{"compound": "CH3C(C)CHC on Ru(0001) with 11.8 preadsorbed O atoms per nm²", "system": "simulation cell of 1.02 nm² in the surface plane", "method": "optB88-vdW//rev-vdW-DF2", "remark": "the same calculation in rev-vdW-DF2 missed its lab check on clean surfaces", "energy of formation from CH4(g) and H2(g) [eV]": 5.78, "shift in adsorption energy vs. the clean surface (positive if weaker) [eV]": 1.86}
{"compound": "Cl interstitial defect in a low-density amorphous InGaZnO4 network (4.75 g cm⁻³)", "system": "vs. ½Cl2, Fermi level set to the CB edge, relaxed site structure for q = -1: twofold-coordinated chloride, r(Cl–Zn) = 2.25 Å and 2.67 Å", "method": "r²SCAN", "remark": "a learned potential made the glass; not checked against measurements; one site in one model", "defect formation energy, q = -1 [eV]": -2.29}